First-principles data

| Crystal | Symmetry | Theory | Enthalpy of mixing ΔH_mix from the R-3m end members AgInO2 and AuInO2 [meV atom⁻¹] |
|---|---|---|---|
| rhombohedral silver gold indium oxide AgAu3In4O8 | R-3m, no. 166 | r2SCANh | -11.51 |